r2SCAN predicts that BaCuGe2O6 (space group P-4) has a magnetic moment per atom of 0.0 μB/atom.
r2SCAN+U gives ZnFeMoO₄ (space group Imma, no. 74) a magnetic moment per atom of 0.0 μB/atom.
r2SCAN gives AgBiS2 (space group Fd-3m) a magnetic moment per atom of 0.0 μB/atom.
r2SCAN+rVV10 predicts that elpasolite Cs₂AgScBr₆ has a magnetic moment per atom of 0.0 μB/atom.
r2SCAN gives nickelous hydroxide (space group Pmn2₁, no. 31) a magnetic moment per atom of 0.0 μB/atom.
r2SCAN+rVV10 predicts that RbAuI2 (space group Pa-3) has a magnetic moment per atom of 0.0 μB/atom.
r2SCAN gives CaNi2MnO6 (space group C2) a magnetic moment per atom of 0.0 μB/atom.
PBE predicts that Tb₂CH₂ (space group P3̄m1, no. 164) (remark: 4f moments left out) has a magnetic moment per atom of 0.0 μB/atom.
r2SCAN+U gives Cr3NF5 (space group P1) (remark: the magnetic order is undecided) a magnetic moment per atom of 0.0 μB/atom.
r2SCAN gives iron monoarsenide (space group P6₃/mmc, no. 194) a magnetic moment per atom of 0.0 μB/atom.
r2SCAN gives ordered BSe₀.₅S₀.₅ (space group R3m, no. 160) a magnetic moment per atom of 0.0 μB/atom.
r2SCAN+rVV10 predicts that HgW₂Se₄ (space group Pmm2, no. 25) has a magnetic moment per atom of 0.0 μB/atom.